Calculated properties

When gaseous TiCp(NMe2)3 (name: (cyclopentadienyl)tris(dimethylamido)titanium) is calculated with ωB97X-D3(BJ), the smallest N–Ti–N bond angle is 102 degrees and the maximum bond angle θ(N-Ti-N) is 103 degrees.
We ran ωB97X-D3(BJ) on gaseous TiCp(NMe2)3⁻ (doublet, anion of: (cyclopentadienyl)tris(dimethylamido)titanium) and found that its smallest N–Ti–N bond angle is 98 degrees and its maximum bond angle θ(N-Ti-N) is 110 degrees.